Relaxed structures from a DFT study of these cases:
- MoCl5 adsorbed on a full inhibitor layer of FC6H4NH2 (bound by FC6H4NH2 + OH* → C6H5NF* + H2O; 3.6 per nm²) on amorphous Al2O3 with 7.2 OH per nm²
- the reaction MoCl5 → MoCl4* + Cl* at a full inhibitor layer of FC6H4NH2 (bound by FC6H4NH2 + OH* → C6H5NF* + H2O; 3.6 per nm²) on amorphous Al2O3 with 7.2 OH per nm²
- the reaction [C6H5FN]* + MoCl5 → Cl* + [C6H5FN]MoCl4 at a full inhibitor layer of FC6H4NH2 (bound by FC6H4NH2 + OH* → C6H5NF* + H2O; 3.6 per nm²) on amorphous Al2O3 with 7.2 OH per nm²
- the reaction O-H* + MoCl5 → O-MoCl4* + HCl at a full inhibitor layer of FC6H4NH2 (bound by FC6H4NH2 + OH* → C6H5NF* + H2O; 3.6 per nm²) on amorphous Al2O3 with 7.2 OH per nm²
- MoCl5 adsorbed on a full inhibitor layer of FC6H4NH2 (bound by FC6H4NH2 + OH* → C6H5NF* + H2O; 3.6 per nm²), less one molecule per cell, on amorphous Al2O3 with 7.2 OH per nm²
- the reaction MoCl5 → MoCl4* + Cl* at a full inhibitor layer of FC6H4NH2 (bound by FC6H4NH2 + OH* → C6H5NF* + H2O; 3.6 per nm²), less one molecule per cell, on amorphous Al2O3 with 7.2 OH per nm²
- the reaction [C6H5FN]* + MoCl5 → Cl* + [C6H5FN]MoCl4 at a full inhibitor layer of FC6H4NH2 (bound by FC6H4NH2 + OH* → C6H5NF* + H2O; 3.6 per nm²), less one molecule per cell, on amorphous Al2O3 with 7.2 OH per nm²
- the reaction O-H* + MoCl5 → O-MoCl4* + HCl at a full inhibitor layer of FC6H4NH2 (bound by FC6H4NH2 + OH* → C6H5NF* + H2O; 3.6 per nm²), less one molecule per cell, on amorphous Al2O3 with 7.2 OH per nm²

They can include metastable forms and reference structures, such as a clean host or a free molecule. Learned potentials proposed many of the starting structures, and made any amorphous part.

A slab (Al36C18Cl4F3H25MoN3O58, net moment 1 μB), relaxed in r2SCAN+rVV10 with the first 52 atoms held:
148
Lattice="10.3634 0 0 -0.0736 10.699 0 0 0 30" pbc="T T F"
H 0.559 4.656 6
H 9.607 0.713 6.199
H 5.632 10.403 6.731
O 0.467 5.129 6.829
O 9.748 10.666 6.761
H 9.216 6.821 7.071
O 5.081 10.394 7.52
H 5.85 3.325 7.611
H 1.074 0.032 7.696
O 8.667 6.339 7.703
O 9.895 2.857 7.856
O 7.309 9.059 7.923
O 7.394 1.112 8.008
O 5.21 2.731 8.013
O 2.407 3.369 8.13
Al 9.449 4.684 8.081
Al 1.776 5.05 8.104
O 2.843 6.349 8.106
Al 8.641 10.293 8.097
O 1.708 0.529 8.281
Al 1.059 2.227 8.485
Al 5.694 1.061 8.626
O 7.882 4.029 8.639
O 9.609 8.793 8.656
Al 8.473 2.212 8.85
Al 5.698 9.097 8.78
Al 8.071 7.672 8.858
O 3.776 9.044 9.201
Al 3.864 3.176 9.336
O 0.419 4.942 9.326
O 9.387 0.712 9.424
Al 3.141 7.388 9.432
O 4.031 1.361 9.509
O 6.329 7.542 9.528
Al 2.936 10.63 9.5
O 5.972 10.427 9.972
Al 6.879 4.149 10.114
O 0.801 2.328 10.245
O 5.134 4.168 10.174
Al 10.305 8.272 10.16
O 1.593 7.613 10.329
O 9.011 7.104 10.36
O 7.605 2.534 10.503
O 2.728 4.054 10.619
Al 0.226 0.58 10.739
O 4.096 6.629 10.674
Al 0.954 4.024 10.781
O 1.936 10.629 10.955
O 7.274 5.504 11.122
Al 5.875 6.843 11.183
O 9.971 9.604 11.252
Al 4.009 4.947 11.604
Al 5.909 10.081 11.627
Al 8.912 5.922 11.709
O 9.986 4.445 11.9
Al 1.956 7.161 12.045
Al 8.069 1.846 12.065
O 9.775 1.328 12.206
O 6.409 8.454 12.19
O 0.207 7.348 12.545
O 6.939 0.562 12.56
O 5.246 5.989 12.618
O 4.454 10.574 12.559
O 4.586 3.561 12.711
O 2.52 5.655 12.738
Al 2.616 10.402 12.716
O 2.714 8.553 12.823
Al 10.139 9.095 12.9
O 7.722 3.165 13.166
O 2.36 1.548 13.262
O 8.556 5.876 13.494
Al 0.586 1.327 13.567
O 0.866 10.287 13.58
Al 3.586 2.652 13.821
Al 6.082 3.442 13.756
Al 9.464 4.124 13.8
Al 5.631 0.422 13.876
Al 7.128 8.516 13.88
O 8.87 8.589 13.952
Al 5.167 6.202 14.32
Al 10.009 6.857 14.343
O 0.415 5.202 14.372
O 5.172 1.981 14.463
O 10.201 2.533 14.538
Al 2.757 8.259 14.599
Al 2.106 5.612 14.674
O 6.559 7.167 14.812
O 6.415 9.891 14.786
O 2.961 3.941 14.891
O 6.049 4.773 14.888
O 1.239 7.498 14.94
O 3.367 9.876 14.916
O 3.638 6.74 14.964
Al 7.647 5.684 15.136
O 8.518 4.164 15.438
H 3.14 10.426 15.684
H 2.958 3.619 15.809
O 8.112 1.186 15.904
O 8.989 6.71 15.906
Al 9.076 2.596 15.99
H 8.736 7.571 16.296
Al 7.181 10.487 16.313
H 0.583 5.847 16.618
H 1.159 4.37 16.839
N 1.462 5.346 16.762
Cl 2.96 1.57 16.882
H 5.589 8.08 17.053
O 5.696 0.192 17.175
H 0.165 0.388 17.161
N 8.012 9.184 17.289
N 9.866 2.903 17.625
Cl 5.379 3.58 17.644
H 1.844 7.842 17.571
H 8.875 9.53 17.699
C 6.185 7.676 17.864
H 9.614 3.79 18.047
C 1.997 5.755 18.034
C 7.459 8.201 18.119
C 0.145 0.652 18.215
Mo 5.056 1.425 18.238
C 2.124 7.112 18.324
H 4.694 6.232 18.426
C 10.181 1.967 18.586
C 5.674 6.639 18.63
H 2.215 3.748 18.773
H 0.693 9.395 18.873
C 2.334 4.805 18.992
C 8.196 7.664 19.185
C 0.417 10.401 19.16
H 9.176 8.067 19.413
Cl 6.905 1.522 19.592
C 2.582 7.521 19.57
C 6.433 6.133 19.672
H 2.697 8.568 19.822
Cl 3.741 0.806 19.973
C 10.213 2.283 19.956
C 7.688 6.635 19.964
C 2.798 5.203 20.24
H 9.953 3.289 20.269
F 5.934 5.136 20.43
C 0.504 0.056 20.498
C 2.911 6.556 20.506
H 8.25 6.232 20.797
C 0.188 1.338 20.911
H 3.077 4.479 20.994
F 0.774 9.825 21.414
F 3.369 6.947 21.705
H 0.206 1.584 21.965

A slab (Al36C18F3H26N3O58), relaxed in r2SCAN+rVV10 with the first 52 atoms held:
144
Lattice="10.3634 0 0 -0.0736 10.699 0 0 0 30" pbc="T T F"
H 0.559 4.656 6
H 9.607 0.713 6.199
H 5.632 10.403 6.731
O 0.467 5.129 6.829
O 9.748 10.666 6.761
H 9.216 6.821 7.071
O 5.081 10.394 7.52
H 5.85 3.325 7.611
H 1.074 0.032 7.696
O 8.667 6.339 7.703
O 9.895 2.857 7.856
O 7.309 9.059 7.923
O 7.394 1.112 8.008
O 5.21 2.731 8.013
O 2.407 3.369 8.13
Al 9.449 4.684 8.081
Al 1.776 5.05 8.104
O 2.843 6.349 8.106
Al 8.641 10.293 8.097
O 1.708 0.529 8.281
Al 1.059 2.227 8.485
Al 5.694 1.061 8.626
O 7.882 4.029 8.639
O 9.609 8.793 8.656
Al 8.473 2.212 8.85
Al 5.698 9.097 8.78
Al 8.071 7.672 8.858
O 3.776 9.044 9.201
Al 3.864 3.176 9.336
O 0.419 4.942 9.326
O 9.387 0.712 9.424
Al 3.141 7.388 9.432
O 4.031 1.361 9.509
O 6.329 7.542 9.528
Al 2.936 10.63 9.5
O 5.972 10.427 9.972
Al 6.879 4.149 10.114
O 0.801 2.328 10.245
O 5.134 4.168 10.174
Al 10.305 8.272 10.16
O 1.593 7.613 10.329
O 9.011 7.104 10.36
O 7.605 2.534 10.503
O 2.728 4.054 10.619
Al 0.226 0.58 10.739
O 4.096 6.629 10.674
Al 0.954 4.024 10.781
O 1.936 10.629 10.955
O 7.274 5.504 11.122
Al 5.875 6.843 11.183
O 9.971 9.604 11.252
Al 4.009 4.947 11.604
Al 8.881 5.937 11.707
Al 5.943 10.148 11.672
O 10.051 4.55 11.929
Al 8.087 1.805 12.063
Al 1.955 7.203 12.074
O 9.819 1.337 12.209
O 6.37 8.434 12.182
O 7.083 0.476 12.527
O 5.252 5.952 12.606
Al 2.565 10.392 12.628
O 4.436 10.516 12.612
O 4.615 3.507 12.715
O 2.512 5.656 12.685
O 0.235 7.456 12.722
O 2.776 8.542 12.885
Al 10.07 9.161 12.916
O 7.712 3.089 13.192
O 2.361 1.408 13.302
O 8.623 5.931 13.498
O 0.942 10.195 13.525
Al 0.48 1.194 13.694
Al 3.541 2.596 13.757
Al 6.076 3.285 13.781
Al 9.663 4.344 13.774
Al 7.046 8.514 13.851
O 8.751 8.94 14.038
Al 5.175 0.139 14.238
O 0.343 2.906 14.31
Al 5.204 6.134 14.304
O 5.051 1.865 14.54
O 0.554 5.424 14.5
H 1.269 3.279 14.565
Al 2.307 5.409 14.582
Al 10.186 7.013 14.573
Al 2.757 8.28 14.649
O 2.717 3.73 14.744
O 6.562 7.131 14.794
O 6.493 9.938 14.816
O 9.521 0.897 14.901
O 6.104 4.693 14.879
O 3.628 6.709 14.854
Al 7.707 5.635 15.078
O 3.673 9.834 15.096
O 8.685 4.118 15.348
O 1.186 7.924 15.252
Al 8.14 10.515 15.43
Al 9.174 2.463 15.797
O 8.938 6.754 15.91
H 3.321 10.255 15.903
O 7.605 1.482 16.129
H 2.11 2.359 16.271
H 8.639 7.611 16.304
H 6.852 1.693 16.68
H 9.72 9.239 16.685
N 2.069 5.493 16.756
N 8.724 9.419 16.802
H 1.442 6.28 16.91
H 1.566 4.642 17.005
H 4.047 1.051 17.065
C 1.981 1.679 17.103
H 3.955 3.663 17.078
N 10.08 2.484 17.406
C 3.073 0.928 17.533
C 4.203 4.608 17.54
C 3.283 5.65 17.498
C 0.765 1.67 17.806
H 2.887 7.693 18.044
H 6.505 10.384 17.973
C 5.445 4.795 18.133
C 3.609 6.881 18.063
H 9.431 2.591 18.179
H 6.176 3.997 18.177
C 8.402 9.377 18.159
C 4.851 7.083 18.649
C 2.943 0.131 18.655
C 5.753 6.034 18.665
H 10.168 8.282 18.701
C 7.215 9.93 18.657
C 0.691 0.856 18.953
H 5.125 8.031 19.087
C 9.254 8.737 19.072
F 3.939 10.107 19.076
F 6.967 6.222 19.219
C 1.764 0.087 19.374
H 10.127 0.817 19.514
C 6.914 9.888 20.014
H 1.617 10.161 20.255
C 8.963 8.682 20.425
H 6 10.322 20.398
C 7.797 9.273 20.88
H 9.622 8.184 21.124
F 7.507 9.229 22.198

A slab (Al36C12ClF2H21N2O58), relaxed in r2SCAN+rVV10 with the first 52 atoms held:
132
Lattice="10.3634 0 0 -0.0736 10.699 0 0 0 30" pbc="T T F"
H 0.559 4.656 6
H 9.607 0.713 6.199
H 5.632 10.403 6.731
O 0.467 5.129 6.829
O 9.748 10.666 6.761
H 9.216 6.821 7.071
O 5.081 10.394 7.52
H 5.85 3.325 7.611
H 1.074 0.032 7.696
O 8.667 6.339 7.703
O 9.895 2.857 7.856
O 7.309 9.059 7.923
O 7.394 1.112 8.008
O 5.21 2.731 8.013
O 2.407 3.369 8.13
Al 9.449 4.684 8.081
Al 1.776 5.05 8.104
O 2.843 6.349 8.106
Al 8.641 10.293 8.097
O 1.708 0.529 8.281
Al 1.059 2.227 8.485
Al 5.694 1.061 8.626
O 7.882 4.029 8.639
O 9.609 8.793 8.656
Al 8.473 2.212 8.85
Al 5.698 9.097 8.78
Al 8.071 7.672 8.858
O 3.776 9.044 9.201
Al 3.864 3.176 9.336
O 0.419 4.942 9.326
O 9.387 0.712 9.424
Al 3.141 7.388 9.432
O 4.031 1.361 9.509
O 6.329 7.542 9.528
Al 2.936 10.63 9.5
O 5.972 10.427 9.972
Al 6.879 4.149 10.114
O 0.801 2.328 10.245
O 5.134 4.168 10.174
Al 10.305 8.272 10.16
O 1.593 7.613 10.329
O 9.011 7.104 10.36
O 7.605 2.534 10.503
O 2.728 4.054 10.619
Al 0.226 0.58 10.739
O 4.096 6.629 10.674
Al 0.954 4.024 10.781
O 1.936 10.629 10.955
O 7.274 5.504 11.122
Al 5.875 6.843 11.183
O 9.971 9.604 11.252
Al 4.009 4.947 11.604
Al 5.892 10.087 11.633
Al 8.898 5.959 11.72
O 10.03 4.53 11.926
Al 8.044 1.836 12.073
Al 1.96 7.174 12.064
O 9.753 1.32 12.211
O 6.415 8.451 12.198
O 6.885 0.575 12.557
O 5.259 5.975 12.621
O 0.226 7.377 12.613
O 4.435 10.513 12.592
O 4.556 3.55 12.729
O 2.516 5.635 12.69
Al 2.573 10.387 12.664
O 2.743 8.53 12.879
Al 10.131 9.087 12.894
O 7.653 3.107 13.194
O 2.336 1.411 13.296
O 8.58 5.919 13.509
O 0.916 10.201 13.519
Al 0.438 1.184 13.692
Al 3.508 2.596 13.779
Al 6.03 3.395 13.77
Al 9.651 4.351 13.773
Al 5.576 0.378 13.928
Al 7.115 8.503 13.883
O 8.859 8.667 14.011
O 0.296 2.888 14.332
Al 5.168 6.196 14.321
O 5.097 1.945 14.499
O 0.499 5.452 14.478
Al 10.072 7.047 14.544
H 1.279 3.25 14.605
Al 2.251 5.406 14.605
Al 2.714 8.276 14.664
O 2.614 3.694 14.756
O 6.536 7.171 14.831
O 6.642 10.012 14.78
O 9.458 0.876 14.917
O 6.062 4.748 14.911
O 3.58 6.69 14.884
Al 7.676 5.638 15.101
O 3.628 9.752 15.098
O 1.115 7.916 15.185
O 8.656 4.112 15.345
Al 8.114 10.609 15.655
Al 9.214 2.496 15.784
H 3.388 10.171 15.929
O 8.897 6.712 15.966
O 7.676 1.546 16.341
H 8.601 7.561 16.366
N 1.922 5.461 16.716
H 4.084 3.934 16.796
H 1.264 6.227 16.844
H 1.404 4.596 16.883
N 8.544 9.405 16.968
H 7.148 1.702 17.126
H 5.915 9.731 17.107
H 9.535 9.323 17.173
Cl 0.122 2.547 17.525
C 4.09 4.708 17.554
C 3.008 5.58 17.646
C 7.777 9.39 18.143
C 6.392 9.611 18.074
H 6.028 4.184 18.358
C 5.17 4.843 18.416
C 3.006 6.576 18.617
H 2.153 7.242 18.7
C 5.612 9.624 19.222
H 4.544 9.793 19.172
C 5.143 5.843 19.372
C 8.345 9.155 19.401
C 4.072 6.708 19.498
H 9.412 8.978 19.478
F 6.187 5.971 20.211
H 4.079 7.458 20.277
C 6.211 9.384 20.443
C 7.567 9.144 20.55
H 8.003 8.949 21.522
F 5.442 9.362 21.556
